[r²SCAN] calcium ruthenium oxide (Ca9Ru2O9) (I4/mmm), (1 1 0) surface: surface energy per unit area = 0.80 J m-2
[r²SCAN] Si6C6H7 (Cm): magnetic moment per atom = 0.00 Bohr magnetons per atom
[r²SCAN] O9Si5Te (P21): theoretical density = 2.80 g/cm3, decomposition energy ΔE_d (compound minus competing phases) = 44 meV per atom, E_coh = 6.10 eV/atom
[HSE] GeMgO6Y2 (P21/c): electronic contribution to the dielectric constant = 3.76, min. optical phonon freq. (Γ point) = 112 cm⁻¹, maximum zone-center phonon frequency with LO-TO splitting = 707 cm⁻¹
[G0W0 with the Bethe-Salpeter equation (from r²SCAN)] sodium neodymium oxide (Na5NdO4) (Immm) (remark: 4f levels left out): calculated optical gap E_opt from G_0W_0 plus the Bethe-Salpeter equation = 3.75 eV, lowest G₀W₀-BSE excitation energy at Q = 0 = 3.78 eV, calculated exciton binding energy included in the optical gap = 0.52 eV
[r²SCAN] Ta3CrC4 (Pm-3m) (remark: the magnetic order is undecided): highest magnetic moment on any atom = 2.25 Bohr magnetons, magnetization = 0.31 T, absolute spin polarisation at the Fermi level = 5 %, magnetic energy difference ΔE = E_other − E_FM (lowest-energy other order) = 6 meV per magnetic atom
[r²SCAN] titanium gold carbide (Ti2AuC) (P-3m1), (0001) surface (remark: on (0001), O next to Au, H to Au and Ti): E_FS(H2O dissociation, adjacent fragments, r²SCAN) = 1.09 eV
[r²SCAN] GaLuO6SiSr (P21/c): mean atomic volume = 13.2 Å^3/atom